Q: What does r2SCAN+rVV10 give for the (0001) surface plane of Tl2Sb2S (R-3m, No. 166)?
A: The surface energy is 0.21 J/m2.